DFT results

When gaseous ZnH2 (name: zinc dihydride) is calculated with ωB97M-V without VV10//ωB97X-D3(BJ), the dipole moment μ is 0.00 D.

When a Zn atom (bonded to 4 O; 3.70 Å from the defect) at an O vacancy holding one H (charge +1; as H on metal; the missing O was bonded to 4 In; nearest metals In at 1.9 Å, In at 2.3 Å, In at 2.3 Å, In at 2.4 Å and In at 3.8 Å) in non-crystalline In–Ga–Zn oxide with [In]:[Ga]:[Zn] = 5:1:6 is calculated with r²SCAN (remark: not checked against measurements; a learned potential made the glass; without the cell's charged background, about 0.2 eV higher per unit of positive charge; with the core hole its sign may differ), the Zn 1s binding energy shift without final-state effects, relative to the Zn average in the defect-free film is 0.20 eV and the Zn 1s BE shift (initial state only, same atom, defective minus pristine) is 0.06 eV.

We ran r²SCAN on Br trapped at a vacancy in Ir in Fm-3m (Br next to 12 Ir, including the vacancy's formation, Br taken from Br2 gas) (remark: not checked against measurements) and found that its E_sol (no ZPE) is 4.85 eV and its ZPE-corrected solution energy is 4.85 eV.

When oxygen vacancy near the a-HfO2/a-InGaZn4O7 interface (1.8 Å into the amorphous InGaZn4O7 from interface 1, total charge 0, reaction: the O vacancy + H2 → 2 H on its cations) is calculated with HSE (remark: one path at one site in one model; an end point may not be fully relaxed; not checked against measurements), the energy of the final state with respect to the neutral site plus free H2 is 0.24 eV.

When gaseous FeI (name: iron monoiodide) is calculated with r2SCAN-D4//ωB97X-D3(BJ) (remark: a ground state's spin is unsure), the change in electronic energy from sextet to quartet is 0.03 eV.

We ran DD-PBE0 on HSE06 geometries on nitrogen on the oxygen site neighboring nitrogen on the oxygen site in alpha-quartz silicon dioxide (charge -1, spin 1/2, about C1 symmetry, nucleus: Si with 3 O at 1.63 Å and 1 N at 1.67 Å, 1.67 Å from the atom with the most spin) (remark: HSE06, which gave the structure, may spread the hole too far; the isotropic part lacks core polarization) and found that its isotropic ²⁹Si hyperfine parameter A_iso is 34.0 MHz and its axial component b of the ²⁹Si hyperfine tensor (A∥ = a + 2b) is -1.66 MHz.

We ran r2SCAN on rescaled PBEsol geometries on an unsupported (0001) film with a thickness of 0.2 nm, made of cobalt metal in P63/mmc (1 atomic layer) and found that its electronic density of states at the Fermi energy, N(EF) is 2.24 states/(eV atom).

We ran rev-vdW-DF2 on SiBr2I2 adsorbed on Si-terminated HfSi(210) (axes b < c < a) (remark: an adsorbate has partly split; some starts fell apart, so it may be short-lived) and found that its minimum adsorbate–surface Br–Hf distance is 2.86 Å, its shortest bond from adsorbate Si to surface Si is 2.43 Å, its minimum adsorbate–surface I–Hf distance is 2.88 Å, its longest intra-adsorbate Br-Si bond length is 2.85 Å and its longest intra-adsorbate Si-I bond length is 3.10 Å.

We ran r2SCAN-D4//PBE0-D3(BJ) on the gas-phase reaction WF6(NHMe2) → WF6 + HNMe2 (remark: this method missed its lab check) and found that its reaction enthalpy for bond cleavage at 298 K is 66.5 kJ mol⁻¹.

We ran optB88-vdW//rev-vdW-DF2 on the elementary step *Al(CH3CH(CH2)CH3)2Br → *Al(CH3CH(CH2)CH3)Br + *CH3CH(CH2)CH3 over the Al-terminated Al3Ti (110) facet (remark: this method puts whole depositions too far uphill) and found that its ΔEr (each adsorbed species calculated separately) is -0.28 eV.

When gaseous LaCl2 (name: lanthanum dichloride) is calculated with binary-encounter-Bethe (BEB) theory on Hartree-Fock orbitals with an ωB97M-V threshold (remark: not checked against measurements; Hartree-Fock's electronic state may differ from DFT's), the 50 eV total electron ionisation (EI) cross-section is 12.3 Å², the 70 eV total electron ionisation (EI) cross-section is 12.4 Å², the 100 eV total electron ionisation (EI) cross-section is 11.6 Å², the 200 eV total electron ionisation (EI) cross-section is 8.75 Å², the 500 eV total electron ionisation (EI) cross-section is 4.93 Å² and the 1000 eV total electron ionisation (EI) cross-section is 2.94 Å².

We ran LAK on r2SCAN geometries on an O atom (bonded to 3 In; 3.54 Å from the defect) at an O vacancy (charge 0; the missing O was bonded to 3 In and 1 Ga; nearest metals Ga at 1.6 Å, In at 1.8 Å, In at 2.4 Å, In at 2.7 Å and In at 3.4 Å) in non-crystalline In–Ga–Zn oxide with [In]:[Ga]:[Zn] = 3:1:1 (remark: such values missed their lab check; a learned potential made the glass) and found that its ¹⁷O NMR quadrupolar coupling parameter C_Q is 4.10 MHz.

When an O atom (bonded to 2 In and 1 Ga; 2.48 Å from the defect) at interstitial H (charge -1; as H on metal; nearest metals In at 2.0 Å, In at 2.0 Å, Zn at 2.4 Å, Zn at 2.8 Å and In at 3.6 Å) in non-crystalline In–Ga–Zn oxide with [In]:[Ga]:[Zn] = 5:1:3 is calculated with LAK on r2SCAN geometries (remark: such values missed their lab check; a learned potential made the glass; usually not the lowest form at this charge), the ¹⁷O NMR quadrupolar coupling parameter C_Q is 3.38 MHz.

We ran rev-vdW-DF2//r2SCAN+rVV10 on AlEt3 adsorbed on Si(111), with one H on each top Si atom (coverage 0.87 per nm², intact) (remark: not checked against measurements; counts from the monomer, though the vapour can be largely dimers) and found that its E_ads (negative for stable adsorption) is -0.59 eV.

We ran LAK + Boltzmann transport with a constant mean free path on the barium platinum arsenide BaPtAs2 in Cmcm (r2SCAN structure, axes c < a < b) (remark: the same calculation in r2SCAN missed its lab check; so anisotropic that a polycrystal's value can lie far from the mean) and found that its ordinary low-field Hall coefficient RH for B ∥ a at 295 K (negative for electrons) is -6.97 ×10⁻¹⁰ m³/C, its weak-field ordinary Hall coefficient at 295 K with the magnetic field along the b axis is 2.08 ×10⁻¹⁰ m³/C, its ordinary Hall coefficient R0 in the low-field limit (T = 295 K, H ∥ c, negative for electrons) is 13.3 ×10⁻¹⁰ m³/C and its directional mean of the ordinary Hall coefficient for ωcτ ≪ 1 at 295 K (RH < 0 for electrons) is 2.81 ×10⁻¹⁰ m³/C.

When a C atom (in C2H5Zn; bonded to 2 H, C and Zn) of reacted ZnEt2 (split into C2H5Zn (on Rh) and C2H5 (on Rh)) on bare Rh(111) (coverage 1.01 per nm²) is calculated with RPBE ΔSCF on r2SCAN+rVV10 geometries (remark: its lab check passed, but had no case like this; other products may be lower; a charge-transfer final state, so the main line may lie higher), the binding energy Eb of the carbon 1s level with respect to the Fermi energy after calibration to one experimental line is 283.11 eV.